First-principles data

Crystal, Symmetry, System, Theory, Remark, Result
CdGa2S2Se2, "P1, triclinic", -, DFT (r2SCAN), -, bulk elastic modulus 41 GPa
AuSb3O6, "P2/m, monoclinic", at 10 GPa, DFT-PBEsol, doubtful, hole effective mass mh* harmonically averaged over directions 1.938 mₑ